## NbMo7 in R-3m, Ta_{Nb} defect, 1 of 4 replaced
hybrid DFT (HSE06) results
electronic density of states near the Fermi level (within about 0.4 eV): 0.402 states/eV per atom

## Pd8Si in I4/mmm
DFT (r2SCAN) results
electronic density of states near the Fermi level (within about 0.4 eV): 0.946 states/eV per atom

## Sr2MgAg3Bi4 in P-4m2
hybrid DFT (HSE06) results
electronic density of states near the Fermi level (within about 0.4 eV): 0.119 states/eV per atom

## Ga4N2AsSb in P-4m2
rev-vdW-DF2 results
remark: doubtful
electronic density of states near the Fermi level (within about 0.4 eV): 0.202 states/eV per atom

## Ca4GeP in P4/mmm, Sc_{Ca} defect, 1 of 16 replaced
r2SCAN+SOC results
electronic density of states near the Fermi level (within about 0.4 eV): 0.411 states/eV per atom

## Zr3C2S in P63/mmc, N_{C} defect, 1 of 16 replaced
DFT (r2SCAN) results
electronic density of states near the Fermi level (within about 0.4 eV): 0.243 states/eV per atom

## fluorite-type PtSn2 in Fm-3m, Zn substituting for Pt, 1 in 8
hybrid DFT (HSE06) results
remark: doubtful
electronic density of states near the Fermi level (within about 0.4 eV): 0.315 states/eV per atom

## skutterudite RhP3, Ag_{Rh} defect, 1 of 8 replaced
hybrid DFT (HSE06) results
electronic density of states near the Fermi level (within about 0.4 eV): 0.158 states/eV per atom

## BaIn4Ga3 in P4/mmm
DFT (PBEsol) results
electronic density of states near the Fermi level (within about 0.4 eV): 0.336 states/eV per atom

## alpha-Ti in P63/mmc, Ru_{Ti} defect, 1 of 36 replaced
DFT (r2SCAN) results
electronic density of states near the Fermi level (within about 0.4 eV): 1.198 states/eV per atom

## Ti2WSi2 in P4/mbm, neutral Va_{Ti} defect, calculated in a cell of 30 atoms
HISS results
electronic density of states near the Fermi level (within about 0.4 eV): 0.327 states/eV per atom

## W3ReS7Se in P3m1, F substituting for S (site 7 of 7), 1 in 21
GFN1-xTB (tight binding) results
electronic density of states near the Fermi level (within about 0.4 eV): 0.370 states/eV per atom